Computed values

compound; system; method; remark; result
OH-terminated α-cristobalite SiO2(101) bearing 4.9 single Si–OH groups per square nanometer; "C atom (in C4H10AlO4; bonded to 2 O and 2 C) of the adsorbed product of the step O-AlMe(OiPr)* + O3 → O-AlMe(OCMe2-OOOH)* (earlier: AlMe2(OiPr) monomer binds at O-H and loses Me as CH4), coverage 0.61 per nm²"; PBEsol ΔSCF on r2SCAN+rVV10 geometries; "its lab check passed, but had no case like this; the product may have lower forms"; C 1s core-level binding energy (CLBE, from the surface's pre-adsorption vacuum level, aligned to one measured peak) 293.27 eV
Ru(0001) with a quarter monolayer of atomic oxygen adsorbed at hcp hollows in a (2×2) arrangement; "C atom (in C5H5Ru; bonded to H, 2 C and Ru; one of 5 alike) of the adsorbed product of the step RuCp2 → Ru(C5H5)* + C5H5*, coverage 0.99 per nm²"; r2SCAN ΔSCF on r2SCAN+rVV10 geometries; "its lab check passed, but had no case like this; the product may have lower forms"; binding energy of the C 1s photoemission line (zero at the Fermi level, calibrated using one measured line) 284.53 eV
clean (110) surface of molybdenum; C atom (bonded to H and 2 O, and to Mo of the surface) of intact adsorbed HCOOH, coverage 0.89 per nm²; PBEsol ΔSCF on r2SCAN+rVV10 geometries; -; binding energy of the C 1s photoemission line (zero at the Fermi level, calibrated using one measured line) 286.26 eV
a-Si3N4 with 4.3 NH2/nm² and 4.3 NH/nm²; "C atom (bonded to 3 H and O; one of 4 alike) of intact adsorbed Hf(OMe)4, coverage 0.86 per nm²"; PBEsol ΔSCF on r2SCAN+rVV10 geometries; "its lab check passed, but had no case like this; one small patch, and a learned potential made the glass; the surface is metastable, as it has a lower form"; C 1s core-level binding energy (CLBE, from the surface's pre-adsorption vacuum level, aligned to one measured peak) 290.45 eV